[DFT-PBEsol] RuOs3Si4 in Im-3m, #229: D(E) averaged from about 0.4 eV below to about 0.4 eV above E_F = 0.153 states/eV per atom, polycrystalline shear modulus in the Voigt-Reuss-Hill approximation = 135.5 GPa, polycrystalline Young's modulus (Hill) = 354.3 GPa, highest zone-center phonon frequency of the computed cell = 328.3 cm⁻¹, energy relative to the composition-weighted average of OsSi and RuSi in their Pm-3m forms = 2.130 meV/atom, isotropic Poisson ratio (VRH) = 0.307